Relaxed structures from a DFT study of these cases:
- a 2-atom Zn cluster on TiN(111), with a full layer of O in the places of the next N
- a single Zn adatom on TiN(111), with a full layer of O in the places of the next N
- a 3-atom Zn cluster on TiN(111), with a full layer of O in the places of the next N
- a 4-atom Zn cluster on TiN(111), with a full layer of O in the places of the next N
- a 5-atom Zn cluster on TiN(111), with a full layer of O in the places of the next N
- a 6-atom Zn cluster on TiN(111), with a full layer of O in the places of the next N

They can include metastable forms and reference structures, such as a clean host or a free molecule. Learned potentials proposed many of the starting structures, and made any amorphous part.

A slab (N36O24Ti48Zn), relaxed in r2SCAN+rVV10 with the first 48 atoms held:
109
Lattice="10.3475 0 0 -5.1737 8.9612 0 0 0 27.7" pbc="T T F"
O 1.725 0 2
O 6.898 0 2
O -0.862 1.494 2
O 4.311 1.494 2
O 1.725 2.987 2
O 6.898 2.987 2
O -0.862 4.481 2
O 4.311 4.481 2
O -3.449 5.974 2
O 1.725 5.974 2
O -0.862 7.468 2
O 4.311 7.468 2
Ti 3.449 0 2.95
Ti 8.623 0 2.95
Ti 0.862 1.494 2.95
Ti 6.036 1.494 2.95
Ti -1.725 2.987 2.95
Ti 3.449 2.987 2.95
Ti 0.862 4.481 2.95
Ti 6.036 4.481 2.95
Ti -1.725 5.974 2.95
Ti 3.449 5.974 2.95
Ti -4.312 7.468 2.95
Ti 0.862 7.468 2.95
N 0 0 4.17
N 5.174 0 4.17
N 2.587 1.494 4.17
N 7.761 1.494 4.17
N 0 2.987 4.17
N 5.174 2.987 4.17
N -2.587 4.481 4.17
N 2.587 4.481 4.17
N 0 5.974 4.17
N 5.174 5.974 4.17
N -2.587 7.468 4.17
N 2.587 7.468 4.17
Ti 1.725 0 5.389
Ti 6.898 0 5.389
Ti -0.862 1.494 5.389
Ti 4.311 1.494 5.389
Ti 1.725 2.987 5.389
Ti 6.898 2.987 5.389
Ti -0.862 4.481 5.389
Ti 4.311 4.481 5.389
Ti -3.449 5.974 5.389
Ti 1.725 5.974 5.389
Ti -0.862 7.468 5.389
Ti 4.311 7.468 5.389
N 3.45 0.001 6.607
N 8.623 0 6.607
N 0.863 1.494 6.607
N 6.036 1.494 6.607
N -1.724 2.987 6.607
N 3.449 2.988 6.609
N 0.862 4.481 6.607
N 6.036 4.481 6.607
N -1.724 5.975 6.607
N 3.449 5.975 6.607
N -4.311 7.468 6.608
N 0.863 7.469 6.608
Ti 0 0.003 7.816
Ti 5.174 0.003 7.816
Ti 2.587 1.494 7.815
Ti 7.761 1.494 7.815
Ti 0.002 2.988 7.814
Ti 5.176 2.989 7.815
Ti -2.587 4.483 7.813
Ti 2.585 4.483 7.813
Ti 0 5.974 7.813
Ti 5.173 5.974 7.815
Ti -2.585 7.468 7.814
Ti 2.589 7.469 7.816
N 1.725 0.001 9.058
N 6.899 0.001 9.059
N -0.861 1.492 9.057
N 4.312 1.494 9.058
N 1.725 2.986 9.057
N 6.896 2.988 9.057
N -0.862 4.482 9.055
N 4.312 4.482 9.058
N 1.726 5.975 9.057
N 6.897 5.974 9.057
N -0.862 7.47 9.057
N 4.311 7.468 9.058
Ti 3.449 0.001 10.304
Ti 8.622 0.001 10.3
Ti 0.86 1.497 10.304
Ti 6.037 1.493 10.302
Ti -1.724 2.985 10.285
Ti 3.45 2.988 10.295
Ti 0.865 4.482 10.294
Ti 6.04 4.482 10.306
Ti -1.724 5.977 10.296
Ti 3.45 5.976 10.303
Ti -4.312 7.471 10.294
Ti 0.862 7.467 10.295
O 0.001 0.001 11.226
O 5.173 0.001 11.226
O 2.586 1.494 11.226
O 7.76 1.495 11.225
O 0 2.991 11.228
O 5.175 2.989 11.225
O -2.584 4.482 11.227
O 2.586 4.481 11.225
O -0.003 5.97 11.228
O 5.174 5.973 11.225
O -2.586 7.467 11.225
O 2.587 7.467 11.226
Zn -0.873 4.454 13.98

A slab (N36O24Ti48Zn), relaxed in r2SCAN+rVV10 with the first 48 atoms held:
109
Lattice="10.3475 0 0 -5.1737 8.9612 0 0 0 27.7" pbc="T T F"
O 1.725 0 2
O 6.898 0 2
O -0.862 1.494 2
O 4.311 1.494 2
O 1.725 2.987 2
O 6.898 2.987 2
O -0.862 4.481 2
O 4.311 4.481 2
O -3.449 5.974 2
O 1.725 5.974 2
O -0.862 7.468 2
O 4.311 7.468 2
Ti 3.449 0 2.95
Ti 8.623 0 2.95
Ti 0.862 1.494 2.95
Ti 6.036 1.494 2.95
Ti -1.725 2.987 2.95
Ti 3.449 2.987 2.95
Ti 0.862 4.481 2.95
Ti 6.036 4.481 2.95
Ti -1.725 5.974 2.95
Ti 3.449 5.974 2.95
Ti -4.312 7.468 2.95
Ti 0.862 7.468 2.95
N 0 0 4.17
N 5.174 0 4.17
N 2.587 1.494 4.17
N 7.761 1.494 4.17
N 0 2.987 4.17
N 5.174 2.987 4.17
N -2.587 4.481 4.17
N 2.587 4.481 4.17
N 0 5.974 4.17
N 5.174 5.974 4.17
N -2.587 7.468 4.17
N 2.587 7.468 4.17
Ti 1.725 0 5.389
Ti 6.898 0 5.389
Ti -0.862 1.494 5.389
Ti 4.311 1.494 5.389
Ti 1.725 2.987 5.389
Ti 6.898 2.987 5.389
Ti -0.862 4.481 5.389
Ti 4.311 4.481 5.389
Ti -3.449 5.974 5.389
Ti 1.725 5.974 5.389
Ti -0.862 7.468 5.389
Ti 4.311 7.468 5.389
N 3.449 0 6.607
N 8.623 0 6.606
N 0.862 1.494 6.606
N 6.036 1.494 6.607
N -1.725 2.987 6.606
N 3.45 2.987 6.607
N 0.863 4.481 6.606
N 6.036 4.481 6.607
N -1.725 5.975 6.607
N 3.449 5.974 6.607
N -4.311 7.468 6.607
N 0.862 7.468 6.607
Ti -0.001 0.001 7.812
Ti 5.173 0.001 7.813
Ti 2.586 1.494 7.812
Ti 7.762 1.494 7.812
Ti 0 2.988 7.81
Ti 5.175 2.987 7.814
Ti -2.586 4.48 7.812
Ti 2.586 4.48 7.814
Ti 0 5.973 7.814
Ti 5.174 5.974 7.813
Ti -2.587 7.469 7.815
Ti 2.588 7.47 7.811
N 6.897 0.001 9.057
N -0.863 1.493 9.053
N 4.312 1.494 9.058
N 1.726 2.99 9.056
N 6.896 2.987 9.056
N -0.861 4.483 9.056
N 4.312 4.481 9.058
N -3.449 5.975 9.058
N 1.725 5.974 9.057
N -0.862 7.468 9.058
N 4.312 7.467 9.057
N -3.448 8.959 9.056
Ti 3.45 0.003 10.3
Ti 8.623 0 10.296
Ti 0.866 1.494 10.281
Ti 6.041 1.495 10.302
Ti -1.725 2.99 10.281
Ti 3.45 2.987 10.3
Ti 0.86 4.477 10.302
Ti 6.038 4.483 10.299
Ti -1.725 5.975 10.301
Ti 3.449 5.974 10.298
Ti -4.313 7.473 10.301
Ti 0.862 7.468 10.297
O -0.003 0.004 11.228
O 5.174 0.001 11.225
O 2.587 1.494 11.224
O 7.765 1.493 11.228
O -0.002 2.984 11.228
O 5.174 2.987 11.225
O -2.586 4.481 11.224
O 2.587 4.481 11.225
O 0 5.974 11.225
O 5.174 5.975 11.225
O -2.587 7.468 11.225
O 2.587 7.469 11.224
Zn -0.666 1.749 13.932

A slab (N36O24Ti48Zn), relaxed in RPBE with the first 48 atoms held:
109
Lattice="10.3475 0 0 -5.1737 8.9612 0 0 0 27.7" pbc="T T F"
O 1.725 0 2
O 6.898 0 2
O -0.862 1.494 2
O 4.311 1.494 2
O 1.725 2.987 2
O 6.898 2.987 2
O -0.862 4.481 2
O 4.311 4.481 2
O -3.449 5.974 2
O 1.725 5.974 2
O -0.862 7.468 2
O 4.311 7.468 2
Ti 3.449 0 2.95
Ti 8.623 0 2.95
Ti 0.862 1.494 2.95
Ti 6.036 1.494 2.95
Ti -1.725 2.987 2.95
Ti 3.449 2.987 2.95
Ti 0.862 4.481 2.95
Ti 6.036 4.481 2.95
Ti -1.725 5.974 2.95
Ti 3.449 5.974 2.95
Ti -4.312 7.468 2.95
Ti 0.862 7.468 2.95
N 0 0 4.17
N 5.174 0 4.17
N 2.587 1.494 4.17
N 7.761 1.494 4.17
N 0 2.987 4.17
N 5.174 2.987 4.17
N -2.587 4.481 4.17
N 2.587 4.481 4.17
N 0 5.974 4.17
N 5.174 5.974 4.17
N -2.587 7.468 4.17
N 2.587 7.468 4.17
Ti 1.725 0 5.389
Ti 6.898 0 5.389
Ti -0.862 1.494 5.389
Ti 4.311 1.494 5.389
Ti 1.725 2.987 5.389
Ti 6.898 2.987 5.389
Ti -0.862 4.481 5.389
Ti 4.311 4.481 5.389
Ti -3.449 5.974 5.389
Ti 1.725 5.974 5.389
Ti -0.862 7.468 5.389
Ti 4.311 7.468 5.389
N 3.449 0 6.639
N 8.623 0 6.639
N 0.862 1.494 6.639
N 6.036 1.494 6.639
N -1.724 2.987 6.639
N 3.449 2.987 6.64
N 0.862 4.481 6.638
N 6.036 4.481 6.639
N -1.725 5.974 6.638
N 3.449 5.974 6.639
N -4.311 7.468 6.639
N 0.862 7.468 6.639
Ti -0.001 0.001 7.869
Ti 5.173 0.001 7.869
Ti 2.586 1.493 7.868
Ti 7.761 1.493 7.868
Ti 0 2.987 7.868
Ti 5.175 2.987 7.868
Ti -2.587 4.481 7.868
Ti 2.585 4.482 7.867
Ti -0.001 5.973 7.868
Ti 5.173 5.973 7.868
Ti -2.586 7.467 7.867
Ti 2.587 7.468 7.869
N 1.725 0.001 9.131
N 6.898 0 9.131
N -0.862 1.494 9.131
N 4.312 1.494 9.131
N 1.724 2.987 9.131
N 6.898 2.988 9.131
N -0.862 4.481 9.13
N 4.312 4.481 9.131
N -3.449 5.974 9.131
N 1.725 5.974 9.131
N -0.863 7.468 9.131
N 4.311 7.468 9.131
Ti 3.448 0 10.394
Ti 8.622 0.001 10.391
Ti 0.861 1.496 10.395
Ti 6.037 1.492 10.393
Ti -1.724 2.986 10.382
Ti 3.45 2.988 10.386
Ti 0.863 4.481 10.39
Ti 6.039 4.481 10.397
Ti -1.723 5.974 10.391
Ti 3.45 5.975 10.394
Ti -4.312 7.47 10.386
Ti 0.862 7.467 10.387
O 0.001 0.001 11.351
O 5.173 0.001 11.351
O 2.587 1.493 11.351
O 7.76 1.493 11.351
O 0.002 2.986 11.351
O 5.174 2.988 11.351
O 2.588 4.481 11.351
O 7.759 4.482 11.351
O 0 5.975 11.351
O 5.174 5.973 11.351
O -2.587 7.469 11.351
O 2.587 7.467 11.351
Zn -0.876 4.438 15.149

A slab (N36O24Ti48Zn), relaxed in PBEsol with the first 48 atoms held:
109
Lattice="10.3475 0 0 -5.1737 8.9612 0 0 0 27.7" pbc="T T F"
O 1.725 0 2
O 6.898 0 2
O -0.862 1.494 2
O 4.311 1.494 2
O 1.725 2.987 2
O 6.898 2.987 2
O -0.862 4.481 2
O 4.311 4.481 2
O -3.449 5.974 2
O 1.725 5.974 2
O -0.862 7.468 2
O 4.311 7.468 2
Ti 3.449 0 2.95
Ti 8.623 0 2.95
Ti 0.862 1.494 2.95
Ti 6.036 1.494 2.95
Ti -1.725 2.987 2.95
Ti 3.449 2.987 2.95
Ti 0.862 4.481 2.95
Ti 6.036 4.481 2.95
Ti -1.725 5.974 2.95
Ti 3.449 5.974 2.95
Ti -4.312 7.468 2.95
Ti 0.862 7.468 2.95
N 0 0 4.17
N 5.174 0 4.17
N 2.587 1.494 4.17
N 7.761 1.494 4.17
N 0 2.987 4.17
N 5.174 2.987 4.17
N -2.587 4.481 4.17
N 2.587 4.481 4.17
N 0 5.974 4.17
N 5.174 5.974 4.17
N -2.587 7.468 4.17
N 2.587 7.468 4.17
Ti 1.725 0 5.389
Ti 6.898 0 5.389
Ti -0.862 1.494 5.389
Ti 4.311 1.494 5.389
Ti 1.725 2.987 5.389
Ti 6.898 2.987 5.389
Ti -0.862 4.481 5.389
Ti 4.311 4.481 5.389
Ti -3.449 5.974 5.389
Ti 1.725 5.974 5.389
Ti -0.862 7.468 5.389
Ti 4.311 7.468 5.389
N 3.45 0.001 6.593
N 8.623 0 6.593
N 0.863 1.494 6.593
N 6.036 1.494 6.593
N -1.724 2.987 6.593
N 3.449 2.988 6.594
N 0.862 4.481 6.592
N 6.036 4.481 6.593
N -1.724 5.975 6.592
N 3.449 5.975 6.593
N -4.311 7.468 6.594
N 0.863 7.469 6.594
Ti 0 0.003 7.793
Ti 5.174 0.003 7.793
Ti 2.587 1.494 7.793
Ti 7.761 1.494 7.792
Ti 0.002 2.988 7.792
Ti 5.176 2.989 7.792
Ti -2.587 4.483 7.79
Ti 2.585 4.483 7.791
Ti 0 5.974 7.791
Ti 5.173 5.974 7.792
Ti -2.585 7.468 7.791
Ti 2.589 7.469 7.794
N 1.725 0.001 9.024
N 6.899 0.001 9.024
N -0.861 1.492 9.023
N 4.312 1.494 9.024
N 1.725 2.986 9.023
N 6.896 2.988 9.023
N -0.862 4.482 9.021
N 4.312 4.482 9.024
N 1.726 5.975 9.023
N 6.897 5.974 9.022
N -0.862 7.47 9.023
N 4.311 7.468 9.024
Ti -1.724 2.985 10.24
Ti 3.45 2.988 10.25
Ti 0.865 4.482 10.249
Ti -4.312 7.471 10.249
Ti 0.862 7.467 10.25
Ti 3.449 0.001 10.259
Ti 8.622 0.001 10.255
Ti 0.86 1.497 10.26
Ti 6.037 1.493 10.257
Ti 6.04 4.482 10.262
Ti -1.724 5.977 10.251
Ti 3.45 5.976 10.258
O 0.001 0.001 11.183
O 5.173 0.001 11.183
O 2.586 1.494 11.182
O 7.76 1.495 11.182
O 0 2.991 11.185
O 5.175 2.989 11.182
O -2.584 4.482 11.185
O 2.586 4.481 11.182
O -0.003 5.97 11.185
O 5.174 5.973 11.182
O -2.586 7.467 11.182
O 2.587 7.467 11.183
Zn -0.873 4.454 13.937

A slab (N36O24Ti48Zn2), relaxed in r2SCAN+rVV10 with the first 48 atoms held:
110
Lattice="10.3475 0 0 -5.1737 8.9612 0 0 0 27.7" pbc="T T F"
O 1.725 0 2
O 6.898 0 2
O -0.862 1.494 2
O 4.311 1.494 2
O 1.725 2.987 2
O 6.898 2.987 2
O -0.862 4.481 2
O 4.311 4.481 2
O -3.449 5.974 2
O 1.725 5.974 2
O -0.862 7.468 2
O 4.311 7.468 2
Ti 3.449 0 2.95
Ti 8.623 0 2.95
Ti 0.862 1.494 2.95
Ti 6.036 1.494 2.95
Ti -1.725 2.987 2.95
Ti 3.449 2.987 2.95
Ti 0.862 4.481 2.95
Ti 6.036 4.481 2.95
Ti -1.725 5.974 2.95
Ti 3.449 5.974 2.95
Ti -4.312 7.468 2.95
Ti 0.862 7.468 2.95
N 0 0 4.17
N 5.174 0 4.17
N 2.587 1.494 4.17
N 7.761 1.494 4.17
N 0 2.987 4.17
N 5.174 2.987 4.17
N -2.587 4.481 4.17
N 2.587 4.481 4.17
N 0 5.974 4.17
N 5.174 5.974 4.17
N -2.587 7.468 4.17
N 2.587 7.468 4.17
Ti 1.725 0 5.389
Ti 6.898 0 5.389
Ti -0.862 1.494 5.389
Ti 4.311 1.494 5.389
Ti 1.725 2.987 5.389
Ti 6.898 2.987 5.389
Ti -0.862 4.481 5.389
Ti 4.311 4.481 5.389
Ti -3.449 5.974 5.389
Ti 1.725 5.974 5.389
Ti -0.862 7.468 5.389
Ti 4.311 7.468 5.389
N 3.446 0.003 6.614
N 0.862 1.488 6.607
N 6.031 1.496 6.614
N 3.455 2.987 6.613
N 8.622 2.986 6.605
N 0.87 4.48 6.602
N 6.037 4.48 6.613
N -1.726 5.975 6.604
N 3.454 5.973 6.613
N 0.862 7.473 6.607
N 6.031 7.465 6.614
N 3.446 8.958 6.614
Ti 10.345 0.001 7.827
Ti 2.582 1.505 7.834
Ti 7.76 1.502 7.824
Ti 0.005 2.986 7.806
Ti -2.585 4.48 7.818
Ti 2.587 4.48 7.827
Ti 0.004 5.974 7.804
Ti -2.589 7.458 7.822
Ti 2.581 7.455 7.832
Ti -0.002 8.958 7.826
Ti 5.177 2.995 7.852
Ti 5.177 5.965 7.851
N 1.735 2.968 9.047
N -0.875 4.481 9.017
N 1.734 5.993 9.047
N 1.723 0 9.07
N 6.897 0 9.069
N 4.313 1.492 9.074
N 9.489 1.481 9.052
N 6.887 2.989 9.068
N 4.316 4.481 9.083
N 6.886 5.973 9.067
N -0.859 7.481 9.05
N 4.313 7.47 9.074
Ti 0.865 4.481 10.12
Ti 8.607 2.955 10.21
Ti -1.739 6.007 10.209
Ti 3.435 0.022 10.318
Ti 0.853 1.507 10.299
Ti 6.032 1.492 10.324
Ti 3.467 2.989 10.29
Ti 6.045 4.481 10.312
Ti 3.469 5.974 10.29
Ti -4.314 7.472 10.325
Ti 0.855 7.457 10.3
Ti 3.436 8.943 10.317
O 10.341 0.009 11.242
O 7.765 1.493 11.237
O -2.582 7.468 11.236
O -0.007 8.951 11.242
O 2.57 1.505 11.254
O -0.024 3.026 11.27
O 5.184 2.983 11.262
O -0.024 5.936 11.269
O 5.184 5.979 11.262
O 2.569 7.455 11.253
O -2.436 4.481 11.388
O 2.538 4.481 11.378
Zn -0.851 4.482 12.667
Zn 1.48 4.483 13.06

A slab (N36O24Ti48Zn2, net moment 0.5 μB), relaxed in r2SCAN+rVV10 with the first 48 atoms held:
110
Lattice="10.3475 0 0 -5.1737 8.9612 0 0 0 27.7" pbc="T T F"
O 1.725 0 2
O 6.898 0 2
O -0.862 1.494 2
O 4.311 1.494 2
O 1.725 2.987 2
O 6.898 2.987 2
O -0.862 4.481 2
O 4.311 4.481 2
O -3.449 5.974 2
O 1.725 5.974 2
O -0.862 7.468 2
O 4.311 7.468 2
Ti 3.449 0 2.95
Ti 8.623 0 2.95
Ti 0.862 1.494 2.95
Ti 6.036 1.494 2.95
Ti -1.725 2.987 2.95
Ti 3.449 2.987 2.95
Ti 0.862 4.481 2.95
Ti 6.036 4.481 2.95
Ti -1.725 5.974 2.95
Ti 3.449 5.974 2.95
Ti -4.312 7.468 2.95
Ti 0.862 7.468 2.95
N 0 0 4.17
N 5.174 0 4.17
N 2.587 1.494 4.17
N 7.761 1.494 4.17
N 0 2.987 4.17
N 5.174 2.987 4.17
N -2.587 4.481 4.17
N 2.587 4.481 4.17
N 0 5.974 4.17
N 5.174 5.974 4.17
N -2.587 7.468 4.17
N 2.587 7.468 4.17
Ti 1.725 0 5.389
Ti 6.898 0 5.389
Ti -0.862 1.494 5.389
Ti 4.311 1.494 5.389
Ti 1.725 2.987 5.389
Ti 6.898 2.987 5.389
Ti -0.862 4.481 5.389
Ti 4.311 4.481 5.389
Ti -3.449 5.974 5.389
Ti 1.725 5.974 5.389
Ti -0.862 7.468 5.389
Ti 4.311 7.468 5.389
N 8.621 0.003 6.612
N 0.861 1.49 6.612
N 6.037 1.492 6.608
N -1.721 2.987 6.612
N 3.448 2.985 6.603
N 0.861 4.481 6.608
N 6.039 4.481 6.603
N -1.721 5.974 6.612
N 3.448 5.977 6.603
N -4.311 7.469 6.608
N 0.86 7.471 6.612
N -1.727 8.958 6.612
Ti 5.17 0.008 7.83
Ti 2.592 1.502 7.825
Ti 7.755 1.5 7.83
Ti 0.008 2.988 7.83
Ti 5.174 2.987 7.807
Ti 2.587 4.48 7.807
Ti 7.75 4.48 7.824
Ti 0.008 5.973 7.83
Ti 5.174 5.974 7.805
Ti -2.593 7.461 7.83
Ti 2.592 7.459 7.824
Ti 5.171 8.953 7.83
N 4.312 4.481 9.026
N 6.895 0.006 9.071
N -0.862 1.494 9.071
N 4.319 1.482 9.056
N 1.711 2.988 9.056
N 6.904 2.975 9.055
N -0.856 4.481 9.071
N -3.443 5.987 9.055
N 1.711 5.974 9.055
N -0.862 7.468 9.071
N 4.319 7.479 9.055
N -3.453 8.955 9.071
Ti 3.431 2.955 10.197
Ti 6.073 4.481 10.196
Ti 3.431 6.006 10.196
Ti 8.611 0.011 10.315
Ti 0.861 1.48 10.313
Ti 6.023 1.516 10.307
Ti -1.711 2.994 10.314
Ti 0.888 4.481 10.307
Ti -1.71 5.97 10.315
Ti 6.025 7.448 10.308
Ti 0.861 7.483 10.314
Ti -1.735 8.953 10.314
O 5.167 0.009 11.245
O 2.588 1.495 11.236
O 7.756 1.504 11.244
O 0.011 2.986 11.245
O 7.759 4.481 11.235
O 0.011 5.975 11.244
O -2.592 7.457 11.244
O 2.588 7.466 11.235
O 5.167 8.951 11.244
O 5.131 3.062 11.316
O 2.673 4.481 11.316
O 5.13 5.899 11.317
Zn 4.312 4.482 12.605
Zn 4.302 4.459 15.01

A slab (N36O24Ti48Zn2), relaxed in RPBE with the first 48 atoms held:
110
Lattice="10.3475 0 0 -5.1737 8.9612 0 0 0 27.7" pbc="T T F"
O 1.725 0 2
O 6.898 0 2
O -0.862 1.494 2
O 4.311 1.494 2
O 1.725 2.987 2
O 6.898 2.987 2
O -0.862 4.481 2
O 4.311 4.481 2
O -3.449 5.974 2
O 1.725 5.974 2
O -0.862 7.468 2
O 4.311 7.468 2
Ti 3.449 0 2.95
Ti 8.623 0 2.95
Ti 0.862 1.494 2.95
Ti 6.036 1.494 2.95
Ti -1.725 2.987 2.95
Ti 3.449 2.987 2.95
Ti 0.862 4.481 2.95
Ti 6.036 4.481 2.95
Ti -1.725 5.974 2.95
Ti 3.449 5.974 2.95
Ti -4.312 7.468 2.95
Ti 0.862 7.468 2.95
N 0 0 4.17
N 5.174 0 4.17
N 2.587 1.494 4.17
N 7.761 1.494 4.17
N 0 2.987 4.17
N 5.174 2.987 4.17
N -2.587 4.481 4.17
N 2.587 4.481 4.17
N 0 5.974 4.17
N 5.174 5.974 4.17
N -2.587 7.468 4.17
N 2.587 7.468 4.17
Ti 1.725 0 5.389
Ti 6.898 0 5.389
Ti -0.862 1.494 5.389
Ti 4.311 1.494 5.389
Ti 1.725 2.987 5.389
Ti 6.898 2.987 5.389
Ti -0.862 4.481 5.389
Ti 4.311 4.481 5.389
Ti -3.449 5.974 5.389
Ti 1.725 5.974 5.389
Ti -0.862 7.468 5.389
Ti 4.311 7.468 5.389
N 3.446 0.002 6.646
N 0.862 1.49 6.64
N 6.032 1.496 6.646
N -1.725 2.987 6.637
N 3.453 2.989 6.645
N 0.87 4.481 6.636
N 6.036 4.481 6.644
N -1.725 5.975 6.637
N 3.453 5.973 6.645
N 0.862 7.471 6.64
N 6.032 7.466 6.646
N 3.446 8.959 6.646
Ti -0.002 0.002 7.878
Ti 2.584 1.503 7.885
Ti 7.76 1.502 7.876
Ti 0.004 2.987 7.866
Ti 5.177 2.994 7.901
Ti -2.587 4.48 7.87
Ti 2.586 4.481 7.883
Ti 0.004 5.974 7.865
Ti 5.177 5.967 7.901
Ti -2.587 7.459 7.876
Ti 2.583 7.458 7.885
Ti -0.001 8.959 7.878
N 1.722 0 9.141
N 6.896 0 9.141
N 4.313 1.492 9.145
N 9.489 1.48 9.124
N 1.733 2.97 9.123
N 6.886 2.989 9.139
N -0.871 4.481 9.094
N 1.733 5.991 9.123
N 6.886 5.973 9.139
N -0.859 7.482 9.124
N 4.313 7.469 9.145
N 4.318 4.481 9.153
Ti 0.866 4.481 10.24
Ti 8.612 2.965 10.303
Ti -1.735 5.996 10.303
Ti 3.437 0.014 10.409
Ti 0.855 1.506 10.39
Ti 6.032 1.494 10.415
Ti 3.461 2.989 10.38
Ti 6.04 4.481 10.403
Ti 3.461 5.973 10.38
Ti 0.856 7.457 10.39
Ti 6.033 7.469 10.416
Ti 3.437 8.948 10.409
O 10.342 0.007 11.368
O 2.574 1.499 11.376
O 7.764 1.493 11.36
O -0.025 3.017 11.398
O 5.182 2.984 11.386
O -0.025 5.945 11.398
O 5.182 5.978 11.386
O -2.584 7.468 11.36
O 2.574 7.462 11.376
O -0.005 8.954 11.368
O -2.454 4.481 11.507
O 2.548 4.481 11.499
Zn -0.868 4.481 12.898
Zn 1.548 4.481 13.333

A slab (N36O24Ti48Zn2), relaxed in PBEsol with the first 48 atoms held:
110
Lattice="10.3475 0 0 -5.1737 8.9612 0 0 0 27.7" pbc="T T F"
O 1.725 0 2
O 6.898 0 2
O -0.862 1.494 2
O 4.311 1.494 2
O 1.725 2.987 2
O 6.898 2.987 2
O -0.862 4.481 2
O 4.311 4.481 2
O -3.449 5.974 2
O 1.725 5.974 2
O -0.862 7.468 2
O 4.311 7.468 2
Ti 3.449 0 2.95
Ti 8.623 0 2.95
Ti 0.862 1.494 2.95
Ti 6.036 1.494 2.95
Ti -1.725 2.987 2.95
Ti 3.449 2.987 2.95
Ti 0.862 4.481 2.95
Ti 6.036 4.481 2.95
Ti -1.725 5.974 2.95
Ti 3.449 5.974 2.95
Ti -4.312 7.468 2.95
Ti 0.862 7.468 2.95
N 0 0 4.17
N 5.174 0 4.17
N 2.587 1.494 4.17
N 7.761 1.494 4.17
N 0 2.987 4.17
N 5.174 2.987 4.17
N -2.587 4.481 4.17
N 2.587 4.481 4.17
N 0 5.974 4.17
N 5.174 5.974 4.17
N -2.587 7.468 4.17
N 2.587 7.468 4.17
Ti 1.725 0 5.389
Ti 6.898 0 5.389
Ti -0.862 1.494 5.389
Ti 4.311 1.494 5.389
Ti 1.725 2.987 5.389
Ti 6.898 2.987 5.389
Ti -0.862 4.481 5.389
Ti 4.311 4.481 5.389
Ti -3.449 5.974 5.389
Ti 1.725 5.974 5.389
Ti -0.862 7.468 5.389
Ti 4.311 7.468 5.389
N 3.446 0.003 6.6
N 0.862 1.489 6.594
N 6.031 1.496 6.6
N -1.725 2.987 6.592
N 3.454 2.989 6.6
N 0.87 4.481 6.59
N 6.037 4.481 6.598
N -1.725 5.974 6.592
N 3.454 5.973 6.6
N 0.862 7.472 6.594
N 6.031 7.465 6.6
N 3.446 8.959 6.6
Ti 10.345 0.002 7.803
Ti 2.582 1.505 7.809
Ti 7.759 1.501 7.799
Ti 0.004 2.986 7.787
Ti 5.178 2.995 7.825
Ti -2.586 4.48 7.799
Ti 2.588 4.48 7.808
Ti 0.004 5.975 7.786
Ti 5.178 5.966 7.825
Ti -2.589 7.46 7.798
Ti 2.582 7.456 7.808
Ti -0.002 8.959 7.803
N 1.722 0.001 9.034
N 4.312 1.494 9.038
N 9.487 1.48 9.017
N 1.734 2.969 9.015
N 6.887 2.988 9.033
N -0.872 4.481 8.987
N 4.319 4.481 9.05
N 1.734 5.992 9.015
N 6.887 5.973 9.033
N -0.86 7.481 9.017
N 4.312 7.468 9.038
N 1.722 8.96 9.034
Ti 0.864 4.481 10.088
Ti 3.465 2.987 10.247
Ti 8.609 2.955 10.169
Ti -1.738 6.007 10.169
Ti 3.467 5.976 10.247
Ti 3.436 0.019 10.271
Ti 0.856 1.503 10.253
Ti 6.033 1.493 10.276
Ti 6.039 4.481 10.265
Ti -4.314 7.47 10.277
Ti 0.857 7.46 10.254
Ti 3.437 8.945 10.27
O 10.342 0.007 11.197
O 2.573 1.501 11.209
O 7.764 1.492 11.193
O -0.023 3.019 11.23
O 5.182 2.983 11.218
O -0.023 5.943 11.23
O 5.183 5.979 11.218
O -2.583 7.469 11.193
O 2.572 7.46 11.209
O -0.005 8.954 11.197
O -2.441 4.481 11.345
O 2.541 4.481 11.337
Zn -0.86 4.481 12.619
Zn 1.469 4.481 13.018
